clean Cu(111), full inhibitor layer of aniline (bound by aniline → C6H6N* + ½ H2), A = 1.48 nm², θ = 5.4 molecules nm⁻² by r²SCAN+rVV10 (remark: the full layer is unfavourable at 200 °C and 100 Pa) => mean length of the N-Cu bonds to the surface 2.04 Å, mean Bader charge of a molecule's largest adsorbed fragment -0.49 e, change in the cell's dipole moment from the uninhibited surface (positive if its positive end points outward) 0.86 e Å